compound, symmetry, theory, remark, result
Fm-3m YB12(110) on Pm-3m PrHg(110), -, r2SCAN+rVV10, -, work of separation (WoS) 3.17 J/m^2; shortest interatomic distance across the interface 2.65 angstrom; V_CPD 1.86 eV
"YSi2(10-11) [P6/mmm] with a Ta(110) [Im-3m] overlayer, fit 3", -, r2SCAN+rVV10, -, work of separation (WoS) 3.72 J/m^2; shortest interatomic distance across the interface 2.51 angstrom; V_CPD 0.852 eV
PbS(111) [Fm-3m] grown on Li3P(0001) [P63/mmc], -, r2SCAN+rVV10 with HSE06 band edges, -, valence-band offset (film minus the substrate) 0.177 eV; conduction-band offset (film minus the substrate) -0.665 eV
P21/c Mg3P2O8(011) on Pnma BaCu2Se2(001), -, r2SCAN+rVV10 with HSE06 band edges, -, valence-band offset (film minus the substrate) -4.14 eV; conduction-band offset (film minus the substrate) 1.42 eV
tetragonal Mg1 S2 Zn1, P-4m2, r2SCAN, -, ρ 3.03 g/cm^3; energy above the convex hull of competing phases 31 meV/atom; cohesive energy 3.57 eV per atom
Cr on Ge(001), -, r2SCAN, -, γ_int 1.38 J/m^2
hexagonal Ga2 Ni1 Zr6, P-62m, r2SCAN, -, ρ 6.90 g/cm^3; energy above the convex hull of competing phases 10 meV/atom; cohesive energy 5.39 eV per atom; DOS(EF) 1.07 per eV per atom
BaO(100) [Fm-3m] with an Y2BiO2(001) [I4/mmm] overlayer, -, r2SCAN+rVV10, -, shortest interatomic distance across the interface 2.25 angstrom; interfacial dipole energy 3.23 eV
PbS(100) [Fm-3m] with an InP(100) [F-43m] overlayer, -, r2SCAN+rVV10, -, work of separation (WoS) 0.790 J/m^2; shortest interatomic distance across the interface 2.75 angstrom; interfacial dipole energy 0.535 eV
Na2HgO2(001) [I4/mmm] grown on Cs2SnCl6(100) [Fm-3m], -, r2SCAN+rVV10 with HSE06 band edges, -, valence-band offset (film minus the substrate) 2.35 eV; conduction-band offset (film minus the substrate) 1.22 eV
WO3(001) [P4/nmm] with a PrHg(100) [Pm-3m] overlayer, -, r2SCAN+rVV10, this method failed a lab check: work of separation, work of separation (WoS) 3.80 J/m^2
"Fm-3m Ag(110) on I4122 CdAs2(100), fit 3", -, r2SCAN+rVV10 with HSE06 band edges, this method failed a lab check: a barrier's change between two metals on one substrate, barrier height ΦBn 0.148 eV; barrier height ΦBp 0.762 eV
Ge(100)/Be interface, -, r2SCAN with HSE06 band edges, -, barrier height ΦBn 0.684 eV; barrier height ΦBp -0.0310 eV
1L-PtSe2/Pb(111) interface, -, r2SCAN+rVV10 with HSE06 band edges, "this method failed a lab check: a barrier's change between two contacts, against spectra", barrier height ΦBn 0.648 eV; barrier height ΦBp 1.09 eV
interface of InP with In0.875Ga0.125As0.3125P0.6875 on InP(110), -, HSE06+SOC, -, conduction-band offset (second layer minus the first layer) -0.132 eV; valence-band offset (first layer minus the second layer) -0.184 eV; calculated energy gap of the first layer 1.38 eV; calculated energy gap of the second layer 1.07 eV
"Pm-3m Cu3Au(100) on Fm-3m Au(100), fit 3", -, r2SCAN+rVV10, -, work of separation (WoS) 3.17 J/m^2; shortest interatomic distance across the interface 2.54 angstrom; V_CPD -0.638 eV
MoSTe/PtSSe vdW heterojunction, -, HSE06 with r2SCAN's spin-orbit shift, -, calculated energy gap of the bottom layer 2.11 eV; calculated energy gap of the top layer 1.49 eV
MoO2(10-1) [P21/c] contact to Bi2MgO6(101) [P42/mnm], -, r2SCAN+rVV10 with HSE06 band edges, this method failed a lab check: a barrier's change between two metals on one substrate, barrier height ΦBn -1.05 eV; barrier height ΦBp 2.11 eV
amorphous HfO2/Rh3Sn interface, -, r2SCAN, a learned potential made the glass, electrode work function (WF) after interface cleavage 4.48 eV; unrelaxed work of separation 0.986 J/m^2
MoS2(0001) [P63/mmc] with a Ho2O2Se(0001) [P-3m1] overlayer, -, r2SCAN+rVV10, -, work of separation (WoS) 0.364 J/m^2; shortest interatomic distance across the interface 3.06 angstrom; interfacial dipole energy -0.0546 eV
CaS(100) [Fm-3m] grown on Ga2Se3(010) [Cc], -, r2SCAN+rVV10 with HSE06 band edges, -, valence-band offset (film minus the substrate) -1.10 eV; conduction-band offset (film minus the substrate) 0.243 eV
Sb2Se3(100) [Pnma] grown on Ge(110) [Fd-3m], -, r2SCAN+rVV10 with HSE06 band edges, -, valence-band offset (film minus the substrate) -1.15 eV; conduction-band offset (film minus the substrate) -0.482 eV
amorphous Mg0.6Y0.4O1.2/GaN interface, -, r2SCAN, a learned potential made the glass, volumetric mass density of the gate dielectric 3.97 g/cm^3; gate dielectric optical permittivity ε_opt 3.34
interface of InxGa1−xAs (x = 0.875) with AlSb on InAs(001), -, HSE06+SOC, -, conduction-band offset (second layer minus the first layer) 1.35 eV; valence-band offset (first layer minus the second layer) -0.190 eV; calculated energy gap of the first layer 0.256 eV; calculated energy gap of the second layer 1.42 eV